DFT results

At the DD-PBE0 on HSE06 geometries level, the scandium–carbon complex (Sc_Si–C_i) in 4H-SiC (4H polytype, charge 0, spin 1/2, on the quasi-cubic site of Si, about Cs symmetry) shows a net spin on all the C atoms of 0.70 electrons, a net spin on all the Sc atoms of 0.15 electrons and a net spin on all the Si atoms of 0.15 electrons.